DFT results

KNbS₄ (C2/c); r2SCAN+rVV10; volume per atom 26.1 Å^3/atom